Computed values

r2SCAN+rVV10 predicts that Ag3HfS4 in P-43m has an interband imaginary permittivity ε″ at 3 eV of 1.1 and an interband imaginary permittivity ε″ at 5 eV of 4.8. r2SCAN meta-GGA gives CaScZr2N4 in Imma an interband imaginary permittivity ε″ at 3 eV of 4.9 and an interband imaginary permittivity ε″ at 5 eV of 4.3. r2SCAN meta-GGA predicts that Mg4In in I4/m has an interband imaginary permittivity ε″ at 3 eV of 3.9 and an interband imaginary permittivity ε″ at 5 eV of 0.76. r2SCAN meta-GGA predicts that YAl5 in P6322 has an interband imaginary permittivity ε″ at 3 eV of 16 and an interband imaginary permittivity ε″ at 5 eV of 4.9.